Q: What does DFT-r2SCAN give for the (100) surface of PdNiSi2 in Pmn21 (8.5 Å film)?
A: The computed VBM–CBM gap is 0.00 eV.

Q: What does DFT (LDA) give for cubic InAgCs₂Cl₆?
A: The computed VBM–CBM gap is 0.64 eV.

Task: estimate the DFT-PBE result for a (11-20) slab of 3R-InCuO₂ (10.1 Å film).
Answer: computed VBM–CBM gap 0.20 eV

Task: estimate the DFT-r2SCAN result for tetragonal CdKSb in P4/nmm (remark: doubtful: the gap is so narrow that the bands may be crossed or inverted).
Answer: computed VBM–CBM gap 0.02 eV

Task: estimate the PBE0@PBE result for Au6CdZrS6 in R3.
Answer: computed VBM–CBM gap 1.88 eV

Q: What does PBE0 give for tetragonal MgSrF₄ in P4/mmm?
A: The computed VBM–CBM gap is 8.52 eV.

Task: estimate the WC result for ilmenite-type BiNaO₃.
Answer: computed VBM–CBM gap 1.25 eV
In the lab, BiNaO3 (R-3) shows a band gap of 2.53 eV.

Task: estimate the WC result for a sheet of C in R-3m (3 layers).
Answer: computed VBM–CBM gap 0.00 eV
Measurements on C (graphene) find a band gap of 0.0 eV (monolayer, large-area graphene, zero-gap).

Q: What does RPBE give for orthorhombic Pt₃Cu₂La in Cmmm?
A: The computed VBM–CBM gap is 0.00 eV.

Q: What does PBE0@PBE give for a two-dimensional (2D) nanosheet of orthorhombic Sb₂Se₃ (1 layer)?
A: The computed VBM–CBM gap is 1.98 eV.
As measured, bulk Sb2Se3 (orthorhombic, Pnma) has a band gap of 1.2 eV.

Q: What does HSEsol give for a two-dimensional (2D) nanosheet of Pb₃Sn₄GeSe₈?
A: The computed VBM–CBM gap is 1.45 eV.

Q: What does PBE+D3(BJ) give for a two-dimensional (2D) nanosheet of rhombohedral Zr₂N₂ClBr in R3m (2 layers)?
A: The computed VBM–CBM gap is 1.47 eV.

Task: estimate the DFT-PBEsol result for a (001) slab of diamond-cubic Ge (8.5 Å film, hydrogen-capped).
Answer: computed VBM–CBM gap 1.20 eV

Q: What does HSE06@PBE give for a (11-20) slab of trigonal Be₂CaCS in P3m1 (5.1 Å film)?
A: The computed VBM–CBM gap is 2.05 eV.

Q: What does DFT (LDA) give for a (10-10) slab of hexagonal ZrN in P6₃/mmc (11.0 Å film)?
A: The computed VBM–CBM gap is 0.00 eV.
In the lab, bulk ZrN (phase not stated) shows a band gap of 0 eV (metallic, no gap).

Q: What does DFT-r2SCAN give for Ba2TiMnSb4 in I-4m2 (remark: doubtful)?
A: The computed VBM–CBM gap is 0.00 eV.